First-principles data

In3GaScN5 (R3m) | PET-OMat-S (machine-learned potential) | volume 15.0 A^3/atom
Sr4In2PN (Amm2), under uniaxial strain of +1% in the [100] direction | DFT (PBE) | volume 30.7 A^3/atom